First-principles data

Crystal  Space group  System  Theory  D(E) averaged from about 0.4 eV below to about 0.4 eV above EF [states/eV per atom]
PdAsO4  I41md  Sn substituting for As, 1 in 6  r²SCAN  0.296